DFT results

[r2SCAN] low-density amorphous InGaZnO4 (5.53 g/cm³), O atom (neighbours Zn at 2.05 Å (which has 4 O), In at 2.12 Å (5 O), In at 2.18 Å (3 O), In at 2.22 Å (6 O); 2.9 Å from the defect) at an O vacancy holding one H (charge 0; as H on metal; the missing O was bonded to 3 In and 1 Ga; nearest metals Ga at 1.9 Å, In at 2.3 Å, In at 2.5 Å, In at 2.8 Å and In at 2.9 Å) (remark: not checked against measurements; a learned potential made the glass; this form is never the stable one in HSE06): isotropic component of the ¹⁷O hyperfine tensor = -47.3 MHz, ¹⁷O hyperfine principal value (smallest in magnitude) = -35.2 MHz, intermediate-magnitude ¹⁷O A-tensor principal component = -35.3 MHz, ¹⁷O hyperfine coupling Azz (largest-magnitude principal value) = -71.5 MHz
[LAK on r²SCAN geometries] non-crystalline In-Ga oxide of metal composition In:Ga = 1:5, O atom (neighbours Ga at 1.83 Å (which has 4 O), Ga at 1.86 Å (3 O), In at 2.15 Å (6 O); 2.68 Å from the defect) at an O vacancy (charge +1; the missing O was bonded to 3 Ga; nearest metals Ga at 1.8 Å, Ga at 2.2 Å, Ga at 2.2 Å, Ga at 2.7 Å and Ga at 3.4 Å) (remark: not checked against measurements; a learned potential made the glass; this form is never the stable one in HSE06): isotropic component of the ¹⁷O hyperfine tensor = -74.5 MHz, ¹⁷O hyperfine principal value (smallest in magnitude) = -63.5 MHz, intermediate-magnitude ¹⁷O A-tensor principal component = -64.1 MHz, ¹⁷O hyperfine coupling Azz (largest-magnitude principal value) = -96.0 MHz
[LAK on r²SCAN geometries] non-crystalline In–Ga–Zn oxide with [In]:[Ga]:[Zn] = 1:1:2, O atom (neighbours Ga at 1.79 Å (which has 3 O), Zn at 1.96 Å (4 O), Zn at 2.00 Å (4 O); 2.65 Å from the defect) at an O vacancy (charge +1; the missing O was bonded to 2 Ga and 1 Zn; nearest metals Ga at 1.6 Å, Ga at 2.0 Å, Zn at 2.3 Å, Zn at 3.5 Å and Ga at 3.6 Å) (remark: not checked against measurements; a learned potential made the glass; this form is never the stable one in HSE06): isotropic component of the ¹⁷O hyperfine tensor = -37.4 MHz, ¹⁷O hyperfine principal value (smallest in magnitude) = -24.0 MHz, intermediate-magnitude ¹⁷O A-tensor principal component = -24.6 MHz, ¹⁷O hyperfine coupling Azz (largest-magnitude principal value) = -63.5 MHz
[LAK on r²SCAN geometries] non-crystalline Ga-Zn oxide of metal composition Ga:Zn = 1:1, O atom (neighbours Ga at 1.86 Å (which has 3 O), Ga at 1.89 Å (4 O), Zn at 2.02 Å (4 O); 3.23 Å from the defect) at an O vacancy holding one H (charge 0; as H on metal; the missing O was bonded to 2 Ga and 1 Zn; nearest metals Zn at 1.8 Å, Ga at 1.9 Å, Ga at 2.1 Å, Zn at 3.4 Å and Ga at 3.5 Å) (remark: not checked against measurements; a learned potential made the glass; this form is never the stable one in HSE06): isotropic component of the ¹⁷O hyperfine tensor = -50.6 MHz, ¹⁷O hyperfine principal value (smallest in magnitude) = -41.3 MHz, intermediate-magnitude ¹⁷O A-tensor principal component = -41.5 MHz, ¹⁷O hyperfine coupling Azz (largest-magnitude principal value) = -68.9 MHz
[LAK on r²SCAN geometries] non-crystalline In-Ga oxide of metal composition In:Ga = 3:1, O atom (neighbours Ga at 2.02 Å (which has 4 O), In at 2.16 Å (5 O), In at 2.22 Å (5 O), In at 2.26 Å (5 O); 2.65 Å from the defect) at an O vacancy (charge +1; the missing O was bonded to 4 In; nearest metals In at 2.2 Å, In at 2.3 Å, In at 2.3 Å, In at 2.4 Å and In at 3.6 Å) (remark: not checked against measurements; a learned potential made the glass; it may ionize in a larger cell; this form is never the stable one in HSE06): isotropic component of the ¹⁷O hyperfine tensor = -63.7 MHz, ¹⁷O hyperfine principal value (smallest in magnitude) = -56.7 MHz, intermediate-magnitude ¹⁷O A-tensor principal component = -57.0 MHz, ¹⁷O hyperfine coupling Azz (largest-magnitude principal value) = -77.5 MHz
[LAK on r²SCAN geometries] amorphous In-Ga oxide (In:Ga = 1:2), O atom (neighbours Ga at 1.89 Å (which has 4 O), Ga at 1.90 Å (5 O), In at 2.11 Å (5 O); 2.44 Å from the defect) at interstitial H (charge 0; as H on metal; nearest metals Ga at 2.1 Å, Ga at 2.5 Å, In at 2.5 Å, Ga at 2.6 Å and Ga at 3.1 Å) (remark: a learned potential made the glass; this form is never the stable one in HSE06): isotropic component of the ¹⁷O hyperfine tensor = -26.1 MHz, ¹⁷O hyperfine principal value (smallest in magnitude) = -13.8 MHz, intermediate-magnitude ¹⁷O A-tensor principal component = -14.5 MHz, ¹⁷O hyperfine coupling Azz (largest-magnitude principal value) = -49.9 MHz
[HSE06 on r²SCAN geometries] amorphous-phase Ga2O3, O atom (neighbours Ga at 2.11 Å (which has 5 O), Ga at 2.13 Å (5 O), Ga at 2.24 Å (6 O); H at 0.979 Å; 0.98 Å from the defect) at interstitial H (charge 0; as a hydroxyl; nearest metals Ga at 2.2 Å, Ga at 2.6 Å, Ga at 2.7 Å, Ga at 2.7 Å and Ga at 2.7 Å) (remark: not checked against measurements; a learned potential made the glass; this form is never the stable one in HSE06): isotropic component of the ¹⁷O hyperfine tensor = -37.8 MHz, ¹⁷O hyperfine principal value (smallest in magnitude) = -26.9 MHz, intermediate-magnitude ¹⁷O A-tensor principal component = -27.3 MHz, ¹⁷O hyperfine coupling Azz (largest-magnitude principal value) = -59.1 MHz
[HSE06 on r²SCAN geometries] amorphous Ga-Zn oxide (Ga:Zn = 2:1), O atom (neighbours Ga at 1.88 Å (which has 4 O), Ga at 1.93 Å (3 O), Zn at 2.10 Å (5 O), Zn at 2.19 Å (4 O); 2.89 Å from the defect) at an O vacancy holding one H (charge 0; as H on metal; the missing O was bonded to 2 Ga and 1 Zn; nearest metals Ga at 1.7 Å, Ga at 2.1 Å, Zn at 2.2 Å, Ga at 3.1 Å and Ga at 3.3 Å) (remark: not checked against measurements; a learned potential made the glass; it may ionize in a larger cell; this form is never the stable one in HSE06): isotropic component of the ¹⁷O hyperfine tensor = -86.0 MHz, ¹⁷O hyperfine principal value (smallest in magnitude) = -74.0 MHz, intermediate-magnitude ¹⁷O A-tensor principal component = -75.0 MHz, ¹⁷O hyperfine coupling Azz (largest-magnitude principal value) = -108 MHz